DFT results

| formula | method | remark | ESB for descent by exchange (descent transition state relative to terrace transition state) [eV] |
|---|---|---|---|
| single Ir adatom at a B-type step on Ir(111) with In in every other edge site | r2SCAN+rVV10 | this method missed its lab check on barriers; the adatom is metastable, as it's lower once it enters or rearranges the surface; it may sink or react before it hops; the added element's arrangement is assumed | -0.083 |